r2SCAN+U run on HfVO3 in R-3 finished: mass per unit volume = 7.78 g/cc, energy relative to competing phases = 61 meV/atom
r2SCAN run on LiMgMnIn₁₄As₁₆ in C2, No. 5 finished: mass per unit volume = 5.31 g/cc, energy relative to competing phases = 40 meV/atom, cohesive energy = 3.01 eV per atom, DOS at E_F = 0.12 per eV per atom
r2SCAN+rVV10 run on copper tantalum telluride in P3m1, No. 156 finished: mass per unit volume = 7.74 g/cc, energy relative to competing phases = 199 meV/atom, cohesive energy = 3.94 eV per atom, DOS at E_F = 0.48 per eV per atom
r2SCAN+rVV10 run on dihafnium sulfide in P6₃/mmc, No. 194 finished: mass per unit volume = 11.37 g/cc, energy relative to competing phases = 116 meV/atom, cohesive energy = 6.57 eV per atom, DOS at E_F = 0.79 per eV per atom; vs measured: density = 11 g/cm³ (x-ray)
r2SCAN+rVV10 run on GeSi₈C₉ in P6₃cm, No. 185 finished: mass per unit volume = 3.57 g/cc, energy relative to competing phases = 39 meV/atom, cohesive energy = 6.47 eV per atom
HSE06 run on Ga₈BiAs₇ in F4̄3m, No. 216 finished: mass per unit volume = 5.59 g/cc, energy relative to competing phases = 34 meV/atom
r2SCAN run on Ni₆RuZn in I4₁/amd, No. 141 finished: mass per unit volume = 9.69 g/cc, energy relative to competing phases = 63 meV/atom, cohesive energy = 4.46 eV per atom, DOS at E_F = 1.01 per eV per atom
r2SCAN run on KCr20S32 in C2/m finished: mass per unit volume = 3.20 g/cc, energy relative to competing phases = 50 meV/atom, cohesive energy = 4.11 eV per atom, DOS at E_F = 0.32 per eV per atom
r2SCAN+D4 run on rhombohedral graphite (C) in R-3m finished: mass per unit volume = 2.26 g/cc, energy relative to competing phases = 0 meV/atom, DOS at E_F = 0.00 per eV per atom; vs measured: C (fcc): density = 3.515 g/cm³
r2SCAN run on Dy₃Ni₆Al₂ in Im3̄m, No. 229 finished: mass per unit volume = 8.57 g/cc, energy relative to competing phases = -20 meV/atom, DOS at E_F = 0.56 per eV per atom
r2SCAN run on ThPa₃NbV₄Si₃O₂₈ in P1, No. 1 finished: mass per unit volume = 3.82 g/cc, energy relative to competing phases = 48 meV/atom, cohesive energy = 6.69 eV per atom
r2SCAN run on LuInF₆ in R3̄, No. 148 finished: mass per unit volume = 4.85 g/cc, energy relative to competing phases = 39 meV/atom, cohesive energy = 5.06 eV per atom
r2SCAN run on CsNb₁₄V₉Mo₂Cr₁₂Si₆Te₂ in P6̄m2, No. 187 finished: mass per unit volume = 7.11 g/cc, cohesive energy = 4.97 eV per atom, DOS at E_F = 0.531 per eV per atom
r2SCAN run on WIr in Pmma, No. 51 finished: mass per unit volume = 21.00 g/cc, energy relative to competing phases = -26 meV/atom, cohesive energy = 7.85 eV per atom, DOS at E_F = 0.49 per eV per atom
r2SCAN run on Rh2Ir7HgSn8Bi2 in R-3m finished: mass per unit volume = 12.46 g/cc, energy relative to competing phases = 37 meV/atom, cohesive energy = 4.82 eV per atom, DOS at E_F = 0.40 per eV per atom
r2SCAN run on garnet-type Na₃Sc₂V₃O₁₂ finished: mass per unit volume = 3.37 g/cc, energy relative to competing phases = -47 meV/atom, cohesive energy = 5.86 eV per atom